Calculated properties

crystal & system & functional & result \\
\hline
TS of the protolysis Ti(CH$_{3}$)Cl$_{3}$(g) + H$_{2}$O$_{2}$(g) → Ti(OOH)Cl$_{3}$(g) + CH$_{4}$(g) & singlet-state reaction & ωB97X-D3(BJ) & magnitude of the imaginary frequency 1094 cm-1; Ti-H distance (additional bond between the two reactants) 1.99 Å; Ti-H Mayer bond order (additional bond between the two reactants) 0.14; total Hirshfeld charge on the first reactant's atoms -0.13 e \\
gaseous HMe-amd & name: N,N'-dimethylacetamidine & G0W0@ωB97X-D3(BJ)//ωB97X-D3(BJ) & binding energy of occupied level 7 (counted from the highest, with levels of like energy grouped) 14.1 eV; binding energy of occupied level 8 (counted from the highest, with levels of like energy grouped) 14.5 eV; binding energy of occupied level 9 (counted from the highest, with levels of like energy grouped) 14.8 eV; binding energy of occupied level 10 (counted from the highest, with levels of like energy grouped) 15.6 eV; binding energy of occupied level 11 (counted from the highest, with levels of like energy grouped) 16.0 eV; binding energy of occupied level 12 (counted from the highest, with levels of like energy grouped) 16.7 eV \\